Simulation summary

formula; symmetry; case; functional; result
orthorhombic Pb2ZrHfO6; Pmm2; -; SevenNet-0 (machine-learned potential); volume 14.9 Å³/atom
spinel zinc gallate; Fd-3m; +3.6% strain applied along the [111] axis; PBEsol; "ΔE vs. the undeformed cell 11.27 meV atom⁻¹; uniaxial stress (tension positive) 9.944 GPa"
rhombohedral PbZnTe2; R-3m; under 2 GPa pressure; r2SCAN; relative volume change -3.606 %
HfZrO4; P-4m2; -; SevenNet-0+D3(BJ) (machine-learned potential); frequency of the lowest Γ-point optical mode (negative values denote imaginary frequencies) 63.83 cm^-1